1. Ru(0001), with a quarter layer of O in hcp hollows (2×2), HfCl4 adsorbed, 1.01 nm² cell: r2SCAN+rVV10 shortest Hf–O distance between the molecule and the surface (Hf in the molecule, O in the surface) 2.01 Å, shortest Hf–Ru distance between the molecule and the surface (Hf in the molecule, Ru in the surface) 2.74 Å, shortest Cl–Ru distance between the molecule and the surface (Cl in the molecule, Ru in the surface) 2.49 Å, largest Hf-Cl bond stretch on adsorption 10 %, net Bader charge of the adsorbed molecule 0.00 e
2. a-MoO3 with 4.1 OH/nm² (Mo native oxide model), HfCl4 adsorbed on a full inhibitor layer of 3-hexyne (bound by hexyne + H* → C6H11*; 2.7 per nm²), cell footprint 1.46 nm²: r2SCAN+rVV10 (remark: one patch of a glass that a learned potential made) shortest Hf–O distance between the molecule and the surface (Hf in the molecule, O in the surface) 2.17 Å, height of the precursor's Hf relative to the undisturbed layer's topmost non-H atom -0.5 Å, net Bader charge of the adsorbed molecule -0.08 e
3. dried amorphous SiO2, with strained, exposed Si and 1.4 free OH per nm², HfCl4 adsorbed on a full inhibitor layer of aniline (bound by aniline → C6H6N* + H*; 1.4 per nm²), less one molecule per cell,, 1.45 nm² cell: r2SCAN+rVV10 (remark: one patch of a glass that a learned potential made; the slab has a lower form) shortest Hf–O distance between the molecule and the surface (Hf in the molecule, O in the surface) 2.14 Å, shortest Cl–Si distance between the molecule and the surface (Cl in the molecule, Si in the surface) 2.20 Å, height of the precursor's Hf relative to the undisturbed layer's topmost non-H atom 0.5 Å, net Bader charge of the adsorbed molecule -0.07 e
4. hydroxylated wurtzite ZnO(0001), with 5.6 bridging OH per nm², HfCl4 adsorbed, 1.08 nm² cell: r2SCAN+rVV10 (remark: includes a rearrangement of the surface; the polar slab has an unscreened field) shortest Hf–O distance between the molecule and the surface (Hf in the molecule, O in the surface) 1.84 Å, shortest Cl–Zn distance between the molecule and the surface (Cl in the molecule, Zn in the surface) 2.41 Å, largest Hf-Cl bond stretch on adsorption 11 %, net Bader charge of the adsorbed molecule -0.25 e